Simulation summary

r2SCAN run on Cl1 Li1 (P6₃mc, No. 186) finished: m_h* (harmonic average over directions) = 1.360 m_0
AM05 run on Ba3 O9 Sr1 Ta2 (P-3m1, No. 164) finished: m_h* (harmonic average over directions) = 1.721 m_0
PBEsol run on Ga1 In1 O3 (R-3, No. 148) finished: m_h* (harmonic average over directions) = 1.691 m_0
PBE run on Al5P3As2 (I-4m2) finished: m_h* (harmonic average over directions) = 0.324 m_0, shear modulus (VRH average) = 44.07 GPa, Young's modulus (Voigt–Reuss–Hill average) = 110.9 GPa, elastic stiffness c11 = 144.0 GPa, elastic stiffness c12 = 29.64 GPa
PBE run on Lu1 O8 Ta2 Y1 (P2, No. 3) (remark: doubtful) finished: m_h* (harmonic average over directions) = 3.106 m_0
PBEsol run on Bi2 O6 Ti1 Zn1 (R3, No. 146) finished: m_h* (harmonic average over directions) = 1.424 m_0
PBEsol run on Os1 S1 Sb1 (P2₁/c, No. 14), ε_[100] = +3%, uniaxial (remark: doubtful) finished: m_h* (harmonic average over directions) = 0.566 m_0
r²SCAN+D3(BJ) run on Ag1 Cl3 Li2 (Immm, No. 71), under biaxial strain of +1.6% in the (100) plane (remark: doubtful) finished: m_h* (harmonic average over directions) = 1.332 m_0
PBEsol run on O8 Si1 Sn6 (P6₃mc, No. 186), -2.4% biaxial strain in (0001), no Poisson relaxation (remark: doubtful) finished: m_h* (harmonic average over directions) = 1.048 m_0
r2SCAN run on Lu1 O8 Sc1 Ta2 (Cm, No. 8), ε_[100] = -1%, uniaxial finished: m_h* (harmonic average over directions) = 6.577 m_0, E_strain = 0.982 meV per atom, stress along the uniaxial loading direction (positive for tension) = -1.983 GPa
WC run on Al2 Ga1 In1 S6 (R3, No. 146) finished: m_h* (harmonic average over directions) = 0.647 m_0
PBEsol run on Hf2 S8 Sn1 Ti1, 2D sheet, +1% in-plane uniaxial strain perpendicular to the shortest lattice vector (remark: doubtful: the differences between the cells may be largely numerical noise or rounding) finished: m_h* (harmonic average over directions) = 0.322 m_0